Calculated properties

compound; symmetry; system; functional; remark; result
RhCo3Pt; No. 160; -; MACE-MPA-0 (machine-learned potential); -; lowest zone-center optical phonon frequency (negative if imaginary) 55.98 cm^-1
NbVCo2; No. 123; Zn_Co, 1 out of 16; DFT-PBEsol; -; DOS near E_F (about ±0.4 eV) 1.177 states/eV per atom
K2TeI3Br; Fmm2; -; DFT-r2SCAN; -; bulk modulus B 10 GPa
Sc6ZrS8; Fm-3m; neutral S vacancy (5-fold site), 30-atom cell; HISS; -; DOS near E_F (about ±0.4 eV) 0.371 states/eV per atom
ordered Hf0.5Zr0.5SSe; No. 6; 2D sheet, 2-layer stack; rVV10; doubtful; CBM depth below vacuum 5.22 eV
Y6Cu6In2Ge; No. 12; -; DFT-r2SCAN; -; "Ge–neighbour distance averaged over the 2 closest atoms 2.758 Å; In–neighbour distance averaged over the 2 closest atoms 2.761 Å"
MnO2 (001) surface; No. 227; slab thickness = 6.0 Å; vdW-DF2; not the ground state; maximum atom-resolved spin moment 2.672 Bohr magnetons
MnFeB8; No. 10; -; SevenNet-0 (machine-learned potential); -; V/N 7.2 A^3/atom
Na2CaGeCl6; No. 146; Se_Cl (site 1 of 2), 1 out of 24; DFT-r2SCAN; -; "total magnetic moment per cell 1 Bohr magnetons; maximum atom-resolved spin moment 0.260 Bohr magnetons"
Nb2TiC3; No. 12; neutral Ti_Nb (site 2 of 3), pure-element reservoirs, 36-atom supercell; optB88-vdW; doubtful: it includes the strain energy of another functional's geometry; formation energy -0.81 eV
VMn2Ga; No. 225; -; DFT-r2SCAN; doubtful: two programs disagree under PBEsol; "n(589 nm) 3.459; extinction coefficient κ (λ = 589 nm) 2.570; extinction coefficient κ (λ = 193 nm) 2.030"
CaPd2GaGe; No. 129; -; vdW-DF-cx; doubtful: it includes the strain energy of another functional's geometry; E_form -0.71 eV/atom
Hf5MnFe4 (101) surface; No. 123; slab thickness = 12.2 Å; DFT-PBEsol; -; "mean distance to the closest neighbouring atom 2.614 Å; separation of the film's two opposite outermost atomic planes 11.43 Å; shortest interatomic contact 2.489 Å"
NbW3; No. 71; -; DFT-HSE06; doubtful: the average over energy may be far from the value at the Fermi level itself, and can even change the other way; DOS near E_F (about ±0.4 eV) 0.340 states/eV per atom
SrCoZnP; P4/nmm; (101) surface, 10.6 Å film; DFT-r2SCAN; -; workfunction 3.31 eV
Pb6Te3Se2S; No. 25; -; GAM; -; CBM effective mass 0.20 m₀